DFT results

r2SCAN+rVV10 run on fluorine-terminated m-ZrO₂(1̄11) with a F surface density of 18.0 nm⁻², ligand transfer F* + HBr → Br* + HF, which hands Br to a top Zr atom (originally bonded to 5 F and 3 O), 1.33 nm² cell (remark: the ligand ends on another atom; the starting site has a lower form; the surface is metastable, as it has a lower form) finished: Br-Zr distance in the product between the atoms that were meant to bond = 4.25 Å